Simulation summary

When orthorhombic Ba4PdAu3 (No. 25) is calculated with r2SCAN meta-GGA, the elastic constant (C44) is 17.0 GPa, the elastic constant (C55) is 13.4 GPa and the elastic constant (C66) is 18.1 GPa.
We ran r2SCAN meta-GGA on tetragonal Y2CuZn4Al3 (No. 115) and found that its mean Bader basin volume (Y) is 16.7 Å³, its mean Bader basin volume (Cu) is 17.2 Å³, its mean Bader basin volume (Zn) is 22.1 Å³ and its mean Bader basin volume (Al) is 13.4 Å³.
We ran r2SCAN meta-GGA on triclinic Ta4Nb2W5 (No. 2) and found that its plasma frequency is 6.26 eV, its rms Fermi velocity is 5.53 ×10⁵ m/s, its resistivity times mean free path is 8.00 ×10⁻¹⁶ Ω m², its lowest plasma frequency is 5.85 eV, its highest plasma frequency is 6.61 eV and its resistivity times mean free path along best axis is 7.03 ×10⁻¹⁶ Ω m².
We ran r2SCAN+rVV10 on tetragonal Cs2NpI2Br4 (No. 139) and found that its formation energy is -1.79 eV per atom.
When tetragonal Ba5AuZn4 (No. 123) is calculated with r2SCAN meta-GGA, the plasma frequency is 4.15 eV, the rms Fermi velocity is 5.06 ×10⁵ m/s, the resistivity times mean free path is 15.5 ×10⁻¹⁶ Ω m², the lowest plasma frequency is 3.88 eV, the highest plasma frequency is 4.28 eV and the resistivity times mean free path along best axis is 13.7 ×10⁻¹⁶ Ω m².
When trigonal NbWFe4 (No. 164) is calculated with r2SCAN meta-GGA, the elastic constant (C11) is 355 GPa, the elastic constant (C12) is 135 GPa, the elastic constant (C13) is 121 GPa, the elastic constant (C33) is 359 GPa, the elastic constant (C44) is 92.9 GPa and the elastic constant (C14) is 5.7 GPa.
We ran r2SCAN meta-GGA on tetragonal SrAu5In (No. 119) and found that its resistivity times mean free path along worst axis is 23.3 ×10⁻¹⁶ Ω m².
We ran r2SCAN meta-GGA on triclinic Zn3Ta14S24 (No. 1) and found that its plasma frequency is 0.47 eV, its rms Fermi velocity is 1.90 ×10⁵ m/s, its resistivity times mean free path is 494 ×10⁻¹⁶ Ω m², its lowest plasma frequency is 0.41 eV, its highest plasma frequency is 0.50 eV and its resistivity times mean free path along best axis is 432 ×10⁻¹⁶ Ω m².